Simulation summary

Compound  Space group  System  Theory  Remark  Result
Cu7Pd3  C2/m  -  MACE-MPA-0 (machine-learned potential)  without LO-TO splitting  highest zone-center phonon 225 cm-1
NiMn2Ge  P4/mmm  neutral hydrogen interstitial defect, calculated in a cell of 32 atoms  r2SCAN+rVV10  -  density of states within about 0.4 eV of the Fermi level 0.647 states/eV per atom; spin polarisation near the Fermi level -22.53 %; net spin moment of the cell 60.51 μB; largest spin moment on one atom 3.710 μB
VZrHfTe6  Cm  -  DFT (LDA)  -  magnetic moment 0.2 μB/atom
K3NbO2S2  Fmm2  -  DFT-HSE06  -  volume 28 Å³/atom
Cu2ZnAlTe4  I-42m  Cl substituting for Te, 1 in 16  r2SCAN+D3(BJ)-ATM  -  density of states within about 0.4 eV of the Fermi level 0.386 states/eV per atom
Mo2NbTa(1 1 0) surface  P4/mmm  9.0-Å-thick slab  DFT-HSE06  doubtful: it includes the strain energy of another functional's geometry  surface energy 2.9 J/m2
AlMoN2(11-20) surface  P3m1  4.5-Å-thick slab  DFT-PBEsol  -  density of states within about 0.2 eV of the Fermi level 0.293 states/eV per atom
Ca9Te2SeC9  P-62m  -  DD-RSH-CAM  -  onset of strong absorption (10 per μm) 3.107 eV; reflectance at 589 nm 18.46 %; refractive index at 589 nm 2.506; extinction coefficient at 589 nm 0.000; refractive index at 193 nm 2.331; extinction coefficient at 193 nm 1.242